{"formula": "amorphous mixed oxide of indium, gallium and zinc in the atomic proportions 1:2:1", "case": "O atom (neighbours Ga at 1.84 Å (which has 3 O), Ga at 1.88 Å (5 O), Zn at 2.01 Å (4 O), Zn at 2.49 Å (5 O); 4.88 Å from the defect) at an O vacancy holding one H (charge 0; as H on metal; the missing O was bonded to 1 In and 2 Ga; nearest metals Ga at 1.8 Å, Ga at 2.3 Å, Ga at 3.1 Å, In at 3.4 Å and Ga at 3.5 Å)", "xc": "r²SCAN", "remark": "not checked against measurements; a learned potential made the glass; this form is never the stable one in HSE06", "¹⁷O isotropic hfcc [MHz]": -81.0, "principal value of A(¹⁷O) with the smallest magnitude [MHz]": -66.0, "¹⁷O hyperfine principal value (intermediate in magnitude) [MHz]": -67.0, "¹⁷O hyperfine coupling A_zz (largest-magnitude principal value) [MHz]": -111}
{"formula": "gas-phase dissociative electron attachment e⁻ + CrCp(CO)2(NO) → Cr(CO)2(NO)⁻ + Cp", "xc": "PBE0-D3(BJ)//ωB97X-D3(BJ)", "remark": "not checked against measurements; the double hybrid and the other functionals disagree", "E_th (thermochemical, 0 K) [eV]": 2.74}
{"formula": "Si_Se in free-standing monolayer 1T-SnSe2", "xc": "HSE06", "remark": "the same atoms are lower as another defect; a lower bound, as the guest's own compounds aren't counted; not checked against measurements", "E_form of the neutral defect, Sn-rich, Si reference: diamond-structure bulk [eV]": 1.83, "E_form of the neutral defect, Se-rich, Si reference: diamond-structure bulk [eV]": 2.43}
{"formula": "HfZrO4", "sg": "Pc", "case": "substitutional magnesium on the hafnium site complexed with substitutional silicon on the hafnium site, polar orthorhombic phase, Hf and Zr in alternate (001) planes, charge -1, spin 1/2, about C1 symmetry, nucleus: Si with 4 O at 1.60 to 1.69 Å and 1 Zr at 2.94 Å, part of the defect, 3.24 Å from the atom with the most spin", "xc": "HSE06", "remark": "this charge is never the stable one", "Voronoi spin population of the atom [electrons]": -0.001}
{"formula": "single Y atom adsorbed on clean AlN(10-10)", "xc": "transition-state theory on r²SCAN+rVV10", "remark": "this method missed its lab check on barriers", "adatom hop rate per path along the second-easiest diffusion direction at 25 °C [s⁻¹]": 4.4e-33, "adatom hop rate per path along the second-easiest diffusion direction at 100 °C [s⁻¹]": 5.9e-24, "adatom hop rate per path along the second-easiest diffusion direction at 250 °C [s⁻¹]": 1.5e-13, "adatom hop rate per path along the second-easiest diffusion direction at 400 °C [s⁻¹]": 8.8e-08}
{"formula": "one manganese atom adsorbed on a 1T-phase PtSe2 monolayer", "xc": "r²SCAN+rVV10", "remark": "this method missed its lab check on metal adatoms; the adatom is only metastable, as it can enter the surface; the adatom is metastable, as it's lower once it enters or rearranges the surface", "adatom adsorption energy E_ads (gas-phase atom as zero, negative if bound) [eV]": -2.073}
{"formula": "(Er, Ta) co-doped rutile TiO2 with 1 Er and 1 Ta on Ti sites in 16 formula units", "case": "lowest arrangement found, stress-free, space group Cm, the ideal rutile cell's axes a ≤ b", "xc": "LDA", "remark": "the same calculation in r2SCAN+rVV10 missed its lab check; the rutile cell can't hold a distortion that may lower it; functionals disagree on how polar it is; the cell is polar, so this may be a frozen ferroelectric's response; undoped rutile TiO2 comes out much too soft", "soft-mode frequency along the a axis [cm-1]": 32, "soft-mode frequency (E ∥ b) [cm-1]": 32, "ω_soft (E ∥ c) [cm-1]": 37, "soft-mode fraction of the ionic dielectric tensor component ε_ion,aa": 0.42, "soft-mode share of the b-axis lattice permittivity": 0.42, "proportion of the ionic dielectric response along c arising from the soft phonon": 0.82}
{"formula": "the gas-phase abstraction V(N(CH3)2)4 + H → V(CH3NCH2)(N(CH3)2)3 + H2", "xc": "ωB97X-D3(BJ)", "r(C–H) of the reacting bond in the first reactant [Å]": 1.10, "first-reactant Mayer bond order for the C–H bond that undergoes reaction": 0.94, "net charge on the V atom in reactant 1 by Hirshfeld partitioning [e]": 0.43, "reaction-centre C charge in the first reactant by Hirshfeld partitioning [e]": -0.07}
{"formula": "amorphous mixed oxide of indium, gallium and zinc in the atomic proportions 1:4:1", "case": "O atom (bonded to 2 Ga and 1 Zn; 3.05 Å from the defect) at an O vacancy (charge +2; the missing O was bonded to 3 Ga; nearest metals Ga at 2.3 Å, Ga at 2.3 Å, Ga at 2.9 Å, Zn at 3.0 Å and Ga at 3.0 Å)", "xc": "r²SCAN", "remark": "such values missed their lab check; a learned potential made the glass; includes a lasting rearrangement of the glass", "nuclear quadrupole coupling constant C_Q of ¹⁷O [MHz]": 4.69, "asymmetry parameter η of the electric field gradient tensor": 0.71}
{"formula": "amorphous InGaZnO4 with 6.9 OH per nm²", "case": "C atom (in a molecule with no bond to the surface; bonded to 3 H and C; one of 4 alike) of intact adsorbed SiH3(NiPr2), coverage 0.86 per nm²", "xc": "r²SCAN ΔSCF on r²SCAN+rVV10 geometries", "remark": "its lab check passed, but had no case like this; one small patch, and a learned potential made the glass; the surface is metastable, as it has a lower form", "C 1s BE (vs. E_vac of the adsorbate-free surface, one-point calibration to experiment) [eV]": 289.68}
{"formula": "AlN (P63mc) with Si on 2.78% of the Al sites (1.3×10²¹ cm⁻³)", "case": "periodic array of neutral dopants, at the undoped r2SCAN lattice, site symmetry m, no spin-orbit coupling", "xc": "TASK on r²SCAN geometries", "remark": "not checked against measurements; another form is close in energy, and other methods may prefer it", "ΔE_VBM (doped minus undoped, host cores aligned) [eV]": -0.024, "spectral weight retained by the valence band edge [%]": 98, "VBM weight on Si [%]": 0.2, "VBM spin splitting (minority − majority) [eV]": 0.010, "ΔE_C on doping (host-core aligned) [eV]": -0.036, "Bloch character retained by the conduction band edge [%]": 81}
{"formula": "perovskite BaTiO3 with 1 Y for Ti and 1 interstitial H in 8 formula units", "case": "lowest arrangement found, stress-free, space group P1, pseudocubic axes a ≤ b ≤ c", "xc": "r²SCAN+rVV10", "remark": "not checked against measurements; the cell is polar, so this may be a frozen ferroelectric's response; includes local shifts around the defects", "polarization estimated from nominal ionic charges [μC/cm2]": 22.9}
{"formula": "Ce-doped polar orthorhombic ZrO2 (Pca2₁) with Ce on 6.25% of cation sites", "case": "(001) film at +2% biaxial strain, one quasi-random Zr30Ce2O64 cell, lowest unconstrained path found for polarization reversal in 32 formula units", "xc": "r²SCAN+rVV10", "remark": "not checked against measurements; the path passes a structure below both polar states", "polarization switching barrier [meV per formula unit]": 16.4}
{"formula": "substitutional N on an O site near the amorphous HfO2/amorphous In3GaZn2O8 interface", "case": "2.6 Å into the amorphous In3GaZn2O8 from interface 1, at a site bonded to 3 In + 1 Zn", "xc": "HSE06", "remark": "one site in one model; its depth differs with its charge", "integrated spin density in charge state +5 [μB]": 0.00, "N–O bond length, the shortest bond of the N atom, in charge state +5 [Å]": 1.211, "net atomic charge on the N atom from IAO population analysis, charge state +5 [e]": 0.35}
{"formula": "a shorted capacitor of polar (Pca21) Hf0.5Zr0.5O2 (001) between Ti-ended TiN(111) electrodes", "case": "8 cation planes thick, ordered alloy, rock-salt TiN strained to fit the film, abrupt single-domain model, polarization counted from cubic fluorite, with Zr in place of all the outermost cations at its top interface, polarized toward the top interface", "xc": "HSE06 band edges on the r²SCAN+rVV10 line-up", "remark": "this method missed its lab check; electrons in the film probably pin an interface's barrier", "electron SBH at the interface on the tail side of the polarization vector [eV]": 1.27, "electron barrier height for polarization directed toward the interface [eV]": 0.77, "hole Schottky barrier height with polarization pointing away from the interface [eV]": 4.48, "p-type SBH (polarization into the interface) [eV]": 4.99}
{"formula": "Mo", "sg": "Im-3m", "case": "complex of substitutional Ti_Mo with off-centre F_Mo, 108-site supercell, 2.06 Å apart, on lattice sites 3.15 Å apart, sharing 4 host neighbours, F beside 4 Mo", "xc": "r²SCAN", "d_min(F-Mo) [Å]": 2.33, "F off-site displacement [Å]": 1.19}